DFT results

When the reaction O(g) → O(surface) on initially bare Si-Co-Si-trilayer-terminated CoSi$_2$(111) after adsorption of 12.8 O per nm² (cell area 1.10 nm²) is calculated with rev-vdW-DF2//r²SCAN+rVV10 (remark: not checked against measurements; a rebuilt layer, which a real surface needn't reach), the mean reaction energy (from zero up to this coverage) is -7.02 eV.

When Y on Ti's site in rhombohedral BaTiO3 (space group R3m) (in the growth that favours it most, with chemical potentials relative to the elements of -8.17 eV for Y and -8.9 eV for Ti) is calculated with r²SCAN with HSE06 band edges (remark: not checked against measurements), the formation energy with Fermi level at valence band top (charge +1) is 1.03 eV, the formation energy with Fermi level at valence band top (charge -1) is 2.05 eV and the formation energy with Fermi level in mid gap is 0.07 eV.